DFT results

Task: estimate the r²SCAN, harmonic result for Sc$_2$InH$_2$ (I4/mmm) (element: In).
Answer: root-mean-square displacement of In along one axis at 298 K by r2SCAN 0.094 Å